Calculated properties

wurtzite aluminum nitride, Si-C pair (Si_{Al}–C_{N}), charge 0, Cs symmetry, local vibrational mode: the only one, shared by the defect's Si and C
functional: PBEsol at r2SCAN's lattice
harmonic wavenumber: 938 cm-1

bixbyite indium oxide, Ga-C pair (Ga_{In}–C_{O}), charge +2, C1 symmetry, local vibrational mode: the 2nd highest of 3 found about its light atoms
functional: RPBE at r2SCAN's lattice
remark: its lab check passed, but had no case like this
harmonic wavenumber: 1353 cm-1

clean Si(111)-2×2 with adatoms, band of the Si-H stretch of SiH bonded to three Si (one mode per cell) at the reacting site after the step SiH2Cl2(g) → SiHCl2* + H* (at an adatom and the nearest rest atom (bare Si and bare Si)), 1.5 nm² cell
functional: DFT-PBEsol
remark: the product may have lower forms
harmonic wavenumber: 2099 cm-1

amorphous SiO₂ with a surface OH density of 4.1 nm⁻², band of the symmetric C-H stretch of CH3 bonded to C (mixed with the antisymmetric C-H stretch of CH2 bonded to C and N; the higher in wavenumber of 2 such; one mode per cell) at the reacting site before the step (O)2Hf(NEtMe)2* + H2O → (O)2Hf(NEtMe)(OH)* + HNEtMe (earlier: Hf(NEtMe)4 binds at O-H and loses NEtMe as HNEtMe, then the grafted group loses NEtMe as HNEtMe to another O-H), 1.5 nm² surface cell
functional: rev-vdW-DF2
remark: such values missed their lab check in r2SCAN+rVV10; one small patch, and a learned potential made the glass
harmonic wavenumber: 2944 cm-1

calcium fluoride (CaF₂) [No. 225], H-Na pair (Hᵢ–Na_{Ca}), charge 0, C2v symmetry, local vibrational mode: the 2nd highest of 4, a bend or wag of H across its bonds to F and F
functional: HSE06 at r2SCAN's lattice
harmonic wavenumber: 1553 cm-1

B4 zinc oxide, S-Na pair (S_{O}–Na_{Zn}), charge +1, C1 symmetry, local vibrational mode: the 3rd highest of 3 found about its light atoms, an asymmetric Zn-S-Na stretch, in a phonon gap
functional: DFT-r2SCAN
remark: its lab check passed, but had no case like this
harmonic wavenumber: 298 cm-1

Ru(0001) with no preadsorbed species, band of the C-H stretch of CH3 bonded to N (the 6th highest in wavenumber of 7 such; 4 modes per cell) at the reacting site after the step Ta(NMe2)5 → Ta(NMe2)4* + NMe2*, 1.0 nm² surface cell
functional: r2SCAN+rVV10
remark: such values missed their lab check in r2SCAN+rVV10; the product may have lower forms
harmonic wavenumber (intensity-weighted mean): 2810 cm-1
anharmonic wavenumber (Morse estimate): 2676 cm-1
harmonic wavenumber with D in place of H: 2041 cm-1

Co(0001) with no preadsorbed species, band of the antisymmetric Mo-Cl stretch of Cl bonded to Co and Mo (one mode per cell) at the reacting site after the step MoCl5 → MoCl4* + Cl*, 0.8 nm² surface cell
functional: r2SCAN+rVV10
remark: such values missed their lab check in r2SCAN+rVV10; the product may have lower forms
harmonic wavenumber: 308 cm-1